* MoAl12 [Im-3]: PBEsol net moment 0.0 μB per atom
* NaMgBO3 [C2/c]: r2SCAN+rVV10 energy of formation -2.7 eV per atom
* AgZnGaSe3 [Cm]: derived from AMSET without the carriers' screening of phonons (r2SCAN's bands fitted to HSE06's, with spin-orbit coupling), and from the phonons' Boltzmann equation (r2SCAN+rVV10) peak figure of merit with electrons at 600 K for the lattice scaled from 300 K 0.327
* Nd2SnTe [I41/amd], (100) surface: r²SCAN surface energy 0.6 J/m²
* Cd2GeI6 [R-3m]: an optimally tuned hybrid (PBE-based, with a spin-orbit correction) calculated excess of the least direct gap over the band gap, by the optimally tuned hybrid 0.21 eV
* PtSe [P4_2/mmc]: r²SCAN calculated band gap 0.2 eV
* GdRuSn [P-62m]: r²SCAN bulk modulus 113 GPa
* Sc3IrC4 [C2/m]: r²SCAN shear modulus 132 GPa, Young's modulus 326 GPa
* Bi-V: r2SCAN+rVV10 energy of formation 0.2 eV per atom
* Zn2TaN3 [Cmc2_1]: perturbation theory (r2SCAN) electronic permittivity, as AMSET was given it 6.4
* Li2MgTiO4 [I-4m2]: HSE06 net moment 0.0 μB per atom
* CdIn4P4Se [R3m], (11-20) surface plane: r2SCAN+rVV10 ionization potential 5.5 eV